Simulation summary

[r2SCAN ΔSCF on r2SCAN+rVV10 geometries] amorphous Al2O3 with 7.2 OH groups/nm², C atom (bonded to 4 C) of intact adsorbed tBuCOOH, surface concentration Γ = 0.90 nm⁻² (remark: not checked against measurements; one small patch, and a learned potential made the glass; the surface is metastable, as it has a lower form): core-level C 1s binding-energy shift (relative to C bonded to 4 C in gaseous tBuCOOH) = 0.00 eV, initial-state part of the C 1s shift (relative to C bonded to 4 C in gaseous tBuCOOH) = 0.72 eV, final-state (screening) part of the C 1s shift (relative to C bonded to 4 C in gaseous tBuCOOH) = -0.72 eV
[DD-PBE0 on HSE06 geometries] zinc-blende Si0.5Ge0.5, complex of a Si monovacancy and the H interstitial (V_Si–H_i), an ordered alloy, charge -1, spin 1, about C3v symmetry, nucleus: H with 1 Ge at 1.53 Å, part of the defect, 2.71 Å from the atom with the most spin: isotropic ¹H hyperfine coupling a = -1.14 MHz, axial ¹H hyperfine coupling b (A∥ = a + 2b) = 0.38 MHz, net spin on the atom (in its Voronoi cell) = 0.064 electrons
[RPBE//r2SCAN+rVV10] O-adsorbed Ge(100) (θ = 18.8 O/nm², clean starting surface: p(2×2), buckled dimers), reaction 1/2 O2(g) → O(surface), periodic surface cell, 1.28 nm² in area (remark: r2SCAN+rVV10 missed its lab check on metals; a rebuilt layer, which a real surface needn't reach): mean reaction energy (from zero up to this coverage) = -2.25 eV, mean reaction energy (from 12.5 per nm² up to this coverage) = -2.12 eV
[HSE06 (relaxed in HSE06)] intact N2 molecule in the interstitial space of amorphous In–Ga–Zn oxide (In/Ga/Zn = 1/4/1), at a void-edge site hosting molecular N2 at q = 0, neither N coordinated to a metal, EF = EC, N2 gas reference (remark: a learned potential made the glass; not checked against measurements; without dispersion; one site in one model): formation energy (charge 0) = 1.92 eV
[ωB97M-V//ωB97X-D3(BJ)] reaction RuO2(g) + e⁻ → RuO(g) + O⁻(g) (remark: not checked against measurements; unsure, as CCSD(T) disagrees): thermochemical threshold energy at 0 K = 3.76 eV
[PBEsol on HSE06 geometries] 4H-carborundum, complex of an Al-on-Si substitution and the H interstitial (Al_Si–H_i), 4H polytype, charge -1, spin 1/2, on the quasi-cubic site of Si, about Cs symmetry, nucleus: Si with 4 C at 1.87 to 1.91 Å and 1 H at 1.94 Å, 1.94 Å from the atom with the most spin, mean of 2 alike (remark: this charge is never the stable one; the isotropic part lacks core polarization): isotropic ²⁹Si hyperfine coupling a = -36.8 MHz, axial ²⁹Si hyperfine coupling b (A∥ = a + 2b) = -0.31 MHz
[r2SCAN+rVV10] amorphous SiO2 with 4.1 OH/nm², band of the Si-O stretch of OH bonded to Si (mixed with the motion of the slab's own bonds; the higher in wavenumber of 2 such; 2 modes per cell) at the reacting site after the step O-H* + SiMe2(NMe2)2 → O-SiMe(NMe2)2* + CH4, computational cell 1.5 nm² in area (remark: one small patch, and a learned potential made the glass; the product may have lower forms): mean length of the stretching bonds = 1.603 Å, Cartesian force constant between the bond's two atoms (along the bond) = 29.7 eV/Å², share of the named motion in the band = 59 %
[HSE06 + transition-state theory with r2SCAN prefactors] vacant O site in low-density amorphous InGaZnO4 (mass density 4.75 g/cm³), averaged over samples (remark: a learned potential made the glass; not checked against measurements): activation energy of the defect's diffusivity (charge +2, 100 to 400 °C) = 1.61 eV
[rev-vdW-DF2] Al(C2H5)Cl on Al/Ni-terminated NiAl(110) (remark: this method missed its lab check): formation energy (against Al(s), CH4(g), HCl(g) and H2(g)) = -1.05 eV
[scalar-relativistic LDA] an isolated pair of neutral Sr and Cs atoms, lowest electronic state found, relative to the separate atoms (remark: not checked against measurements): interaction energy (1.4 Å apart) = 68.62 eV, interaction energy (1.5 Å apart) = 49.67 eV, interaction energy (1.6 Å apart) = 35.87 eV, interaction energy (1.8 Å apart) = 19.17 eV, interaction energy (2 Å apart) = 10.41 eV, interaction energy (2.2 Å apart) = 5.804 eV
[r2SCAN+rVV10] polar orthorhombic HfO2 with Ce substituting for 6.25% of the cations, (111)-oriented film at +2% biaxial strain, single Hf30Ce2O64 special quasirandom structure: effective coordination number of Ce = 6.6, mean bond length of Ce = 2.271 Å, effective coordination number of Hf = 6.7, mean bond length of Hf = 2.144 Å, effective coordination number of O = 3.4, mean bond length of O = 2.149 Å
[RPBE//rev-vdW-DF2] atomic Co adsorbed on Co/Si-terminated CoSi(100) precovered with 15.4 Si per nm², 1.17 nm² cell (remark: the same calculation in rev-vdW-DF2 missed its lab check on clean surfaces; the surface itself rearranges; the layer rearranges into a higher form than its reference, and a lower one may exist): formation energy (against Co(s)) = -1.04 eV, change in adsorption energy from the clean surface (positive if weaker) = -2.00 eV